{"formula": "methylated amorphous SiO2 with 2.8 Si-CH3/nm² and 1.4 OH/nm² (model of SiOCH)", "case": "reaction [C4H10O3P]* + Ru(PhEt)(Et-chd) → [C4H10O3P]Ru(PhEt)* + Et-chd (Ru(PhEt)(Et-chd) = (1-ethyl-1,4-cyclohexadiene)(ethylbenzene)ruthenium) at a full inhibitor layer of butylphosphonic acid (bound by BuPO3H2 + OH* → PC4H10O3* + H2O; 0.7 per nm²), 1.45 nm² cell, gas at 10 Pa", "xc": "transition-state theory on HSE06-D3(BJ)//r2SCAN+rVV10", "remark": "not checked against measurements; from a constrained structure, not a true saddle; one patch of a glass that a learned potential made; the constraint may raise the top; the products lie above the transition state; the slab may have a lower form; with estimated vibrations", "log10 of the net rate per site in s⁻¹ at 150 °C, ignoring competing reactions": -25.7, "log10 of the net rate per site in s⁻¹ at 250 °C, ignoring competing reactions": -21.2, "log10 of the net rate per site in s⁻¹ at 350 °C, ignoring competing reactions": -18.2}